DFT results

r2SCAN with half a core hole gives an O atom (neighbours Ga at 1.85 Å (which has 4 O), Ga at 1.86 Å (4 O), Zn at 2.00 Å (4 O); 2.83 Å from the defect) at an O vacancy (charge +2; the missing O was bonded to 1 In and 2 Ga; nearest metals In at 2.1 Å, Ga at 2.6 Å, Ga at 2.7 Å, Ga at 2.8 Å and Zn at 3.0 Å) in amorphous-phase InGaZnO4 (1 eV broadening, energy scale calibrated to ZnO's measured peak) (remark: not checked against measurements; a learned potential made the glass; includes a lasting rearrangement of the glass) an O K-edge absorption intensity at the top of peak 1 of 4 (as a cross section) of 1.24 Mb, a σ_abs at O K-edge peak 2 of 4 of 1.27 Mb, an O K-edge absorption cross section at the 3rd of 4 peaks of 0.73 Mb and a cross section at the 4th of 4 maxima in the O K-edge XANES of 0.48 Mb.